First-principles data

compound; space group; system; theory; remark; result
baddeleyite-type HfO2; -; vanadium dopant on a Hf site, M_tot = 1 μ_B at q = 0, M_tot = 2 μ_B at q = -1; HSE06; -; "mass-weighted atomic displacement between the relaxed 0 and -1 charge states 2.05 amu^½ Å; peak atomic displacement for the 0/-1 charge-state pair 0.14 Å"
one Li atom on free-standing monolayer 1H-WS2 with one W vacancy; -; -; r2SCAN+rVV10; this method missed its lab check; "E_ads at the most favorable site, referenced to the isolated atom, positive for binding 4.37 eV; transition-state energy for penetration relative to the free atom -3.62 eV; energy at the most stable site relative to bulk Li -2.75 eV; energy of the penetration transition state referenced to bulk Li -2.00 eV; energy at the most stable site relative to an adatom on the pristine sheet -2.92 eV; transition-state energy for passing through the sheet, relative to an adatom on the pristine sheet -2.18 eV"
free-standing (110) slab of polar orthorhombic (Pca21) ZrO2 with 8 cation layers; -; P ∥ c, 4 H2O(ads) per face, 37 Å² cell; r2SCAN on r2SCAN+rVV10 geometries; not checked against measurements; "energy with respect to the bulk monoclinic (P21/c) phase and isolated H2O at 0 K -140.9 meV per cation; parent-crystal ΔE vs. bulk monoclinic (P21/c) 50.0 meV per cation"
the reaction HF* + O* → OH* + F* on Mo(321); -; -; rev-vdW-DF2; this method missed its lab check; Ea relative to separately adsorbed reactants 0.03 eV
α-cristobalite SiO2(101) with 4.9 Q3 silanols (single Si-OH) per nm²; -; "reaction O-Hf(C5H5)(NMe2)2* + O → O-Hf(C5H5)(NMe2)(NMeCH2)* + OH (hydrogen abstraction by a radical; following O-H* + HfCp(NMe2)3 → O-Hf(C5H5)(NMe2)2* + HNMe2; the grafted Hf is bonded to one O of the surface), 1.63 nm² surface cell"; r2SCAN+rVV10; -; zero-point vibrational energy (ZPVE) correction to the reaction energy between separated reactants and separated products -0.15 eV
AlN; -; Ta_i; DD-RSH-CAM; "a lower state may be missing; a further charge may be stable; this method missed its lab check"; "most positive stable charge 5 e; lowest stable charge state q -1 e"
cubic Al3Sc; #221; Ni_Sc; r2SCAN; -; "net Bader charge of nickel -2.22 e; μ(Ni) 0.0 Bohr magnetons; relaxation volume -5.0 Å³; d_min(Ni-Al) 2.39 Å"
the gas-phase addition OsO4 + NH3 → OsO2(NH2O)(OH); -; -; ωB97X-D3(BJ); -; "Hirshfeld charge of Os in the first reactant 0.97 e; bond distance d(H–N) (reactant 2, reacting bond) 1.01 Å; MBO of the reacting H–N bond in reactant 2 1.00"
non-crystalline InGaZnO4 formed by cooling at 3 kelvin per picosecond; -; "O atom (bonded to 1 In, 1 Ga and 1 Zn; 3.87 Å from the defect) at an O vacancy (charge +2; the missing O was bonded to 1 In, 1 Ga and 1 Zn; nearest metals Zn at 2.3 Å, Zn at 2.8 Å, Ga at 3.0 Å, Ga at 3.0 Å and In at 3.2 Å)"; r2SCAN; "such values missed their lab check; a learned potential made the glass"; "C_Q (e²qQ/h) of ¹⁷O 5.65 MHz; electric field gradient asymmetry parameter 0.89"
orthorhombic Ni5Al3; #65; V_Ni-V_Al divacancy, axes labelled so that a is shorter than b; RPBE; the same calculation in r2SCAN missed its lab check on diffusion in compounds; effective E_f of the defect in stoichiometric material at 300 °C 2.27 eV
tetragonal NbP; #109; isolated [110] wire in vacuum, 0.78 nm in diameter,, periodic Nb7P7 cell of 14 atoms, current parallel to the wire, at 300 K; RPBE on rescaled r2SCAN geometries; not checked against measurements; "ballistic conductance Gb 3.12 G₀; ballistic electrical conductance divided by cross-section area 0.503 ×10¹⁵ S/m²; conductance per unit cross section relative to bulk in the ballistic limit 7.35; CRTA conductivity divided by the bulk value at identical τ 5.76; majority-spin fraction of the ballistic conductance 34 %"
gaseous RuH2(C6H6); -; -; ωB97X-D3(BJ); -; magnitude of the dipole moment 3.16 D
Si-rich hydrogenated amorphous silicon nitride (a-SiN:H, 13 at.% H, Si52N56H16 supercell); -; reaction Si-Si + HF → Si-F + H-Si of one molecule with one Si-Si bond, at one 2.33 Å bond picked as typical, with the attacked Si bonded to 3 N and 1 Si, and the leaving Si to 2 N and 2 Si at angles of 102°, 111° and 134° to the bond, with the molecule beside it, before it reacts; r2SCAN+rVV10; the glass is a bond-switching model; "net Bader charge of the silicon atom under attack 2.47 e; Bader charge on the leaving Si atom 1.44 e; Bader charge of the fluorine from the molecule -0.82 e; Bader charge on the transferred H atom 0.74 e"
a-Al2O3 surface, no adsorbates; -; ligand transfer O* + Hhfac → O-H* + hfac*, which hands hfac to a top Al atom (originally bonded to 3 O), 1.11 nm² surface cell; HSE06-D3(BJ)//r2SCAN+rVV10; "not checked against measurements; one patch of a glass that a learned potential made"; "adsorption energy before reaction (negative if bound) -1.31 eV; reaction energy referenced to the separated reactants -2.76 eV; reaction energy (from the separated reactants to the product, in the surface's lowest form found) -2.91 eV"
gaseous BH2OCH(CH2N(CH3)2)(CH3); -; 10 Pa in 100 Pa N2; unimolecular rate theory on ωB97M(2)//PBE0-D3(BJ); "the same calculation in ωB97M-V missed its lab check on main-group rates; faster routes may be missing"; "log10 of the upper limit to the total single-step unimolecular decomposition rate in s⁻¹ at 100 °C -23.2; log10 of the upper limit to the total single-step unimolecular decomposition rate in s⁻¹ at 200 °C -14.7; log10 of the upper limit to the total single-step unimolecular decomposition rate in s⁻¹ at 300 °C -8.6; log10 of the upper limit to the total single-step unimolecular decomposition rate in s⁻¹ at 400 °C -4.4; conservative (lower-bound) decomposition temperature, total one-step unimolecular rate of 0.01 s⁻¹ 470 °C"
substitutional Si on Al sites at the Σ3 (111)[1-10] STGB in CsCl-structured RuAl; -; areal solute density 3.24 atoms/nm²; LAK + Landauer transport; "the same calculation in r2SCAN missed its lab check on pure metals' clean boundaries; the solute hardly binds there; the solute's site lies off the boundary plane; may not be converged"; "solute-induced increase in specific grain boundary resistance -0.12 fΩ m²; specific resistance 1.41 fΩ m²; mean electron reflectivity 66.2 %; area-normalized Landauer conductance 0.4693 ×10¹⁵ S/m²"